Simulation summary

scheelite HfGeO4 | G0W0@r2SCAN (with r2SCAN's spin-orbit coupling added) | theoretical direct QP gap minus fundamental QP gap (G_0W_0, SOC included): 0.12 eV
Mg2SnSe4 (Pnma) | G0W0@r2SCAN (with r2SCAN's spin-orbit coupling added) | theoretical direct QP gap minus fundamental QP gap (G_0W_0, SOC included): 0.00 eV
defect chalcopyrite ZnGa2Te4 (I-4, no. 82) | G0W0@r2SCAN (with r2SCAN's spin-orbit coupling added) | theoretical direct QP gap minus fundamental QP gap (G_0W_0, SOC included): 0.14 eV